compound; system; method; remark; log10 of the ratio of the uptake rate on Ru(0001) to that on SiO2 at 250 °C; log10 of the ratio of the uptake rate on Ru(0001) to that on SiO2 at 350 °C
clean Ru(0001) compared with amorphous SiO2 with an OH density of 4.1 nm⁻²; "initial uptake of (2,4-dimethylpentadienyl)(ethylcyclopentadienyl)ruthenium after the inhibitor 3-hexyne (100 Pa; a full layer wherever it stays), precursor partial pressure 10 Pa"; transition-state theory on r²SCAN+rVV10 (no better than guessing on published processes); "this method missed its lab check on sticking probabilities; first steps on ideal surfaces, not a film's selectivity; one patch of a glass that a learned potential made; the slab has a lower form; this approach missed its lab check on selectivity; uptake on Ru(0001) is rough; uptake on SiO2 is rough"; -11.1; -10.3